Computed values

| Crystal | Method | Resistance-area product [fΩ m²] |
|---|---|---|
| Σ9(221) Cu grain boundary with O segregated to interstitial position 1 in a supercell of 3 GB unit cells | LDA (SIESTA, on a learned potential's structure, single-ζ) | 0.4322 |
| Σ3(111) boundary in molybdenum containing an interstitial sulfur impurity at site 1 | LDA (SIESTA, on a learned potential's structure, single-ζ) | 1.017 |